DFT results

r2SCAN run on amorphous InGaZnO4 (cooled at 3 K/ps), O atom (bonded to 3 In and 1 Ga; 3.90 Å from the defect) at an O vacancy holding one H (charge +1; as H on metal; the missing O was bonded to 3 In; nearest metals In at 1.9 Å, In at 2.2 Å, In at 2.3 Å, Ga at 2.9 Å and Ga at 3.5 Å) (remark: not checked against measurements; a learned potential made the glass; without the cell's charged background, about 0.2 eV higher per unit of positive charge; with the core hole its sign may differ) finished: initial-state O 1s core-level shift (CLS) from the mean O binding energy in the defect-free film = 0.46 eV, initial-state contribution to the O 1s binding energy shift, referenced to the same atom with no defect present = -0.06 eV